At the optB88-vdW//rev-vdW-DF2 level, the reaction ScI2* + H* → ScI* + HI* on Sc/Si-terminated ScSi(010) (axes c < a < b) (remark: this method puts whole depositions too far uphill) shows a ΔE of reaction with adsorbates at infinite separation of 3.13 eV.
According to HSE06, a vacancy on the Si site near the SiO2-on-4H-SiC(11-20) interface (on the 4H-SiC side, 6.8 Å from interface 1, site with 4 C nearest neighbors) (remark: one site in one model; this method missed its lab check) has an isotropic C-13 HFC of the atom with the most spin, q = -1 of 46.5 MHz.
According to r²SCAN, the vacancy–N complex (V_{Al}–N_{i}) in Al3Ni (space group Pnma, no. 62) (vacancy at the Al 4c Wyckoff position) (remark: not checked against measurements; a lower pair with a displaced host atom isn't counted; a host atom left its site as it relaxed) has a formation energy above that of the most favorable N site, at the Al-rich extreme where the formation energy of a native defect falls to zero of 2.60 eV, a formation energy above that of the most favorable N site, at the Ni-rich extreme where the formation energy of a native defect falls to zero of 1.14 eV and a relative formation energy of N (most stable site = 0) at chemical potentials midway between the two limits of 1.47 eV.
According to r²SCAN, the 14 non-hydroxyl O atoms (those within 4 Å of the defect) at interstitial H (charge +1; as a hydroxyl; nearest metals Ga at 2.3 Å, Ga at 2.4 Å, Ga at 2.7 Å, Ga at 2.8 Å and In at 2.9 Å) in amorphous In-Ga oxide (In:Ga = 1:1) (remark: not checked against measurements; a learned potential made the glass; without the cell's charged background, about 0.2 eV higher per unit of positive charge) has an average initial-state O 1s core-level binding energy shift relative to the same atoms in the defect-free structure of 0.18 eV.